DFT results

Formula & Symmetry & Functional & Longitudinal speed of sound in a polycrystal [km/s] & Transverse speed of sound in a polycrystal [km/s] & Elastic Debye temperature [K] \\
\hline
RhNiCu intermetallic & P3m1 & DFT-PBEsol & 5.831 & 3.105 & 451.4 \\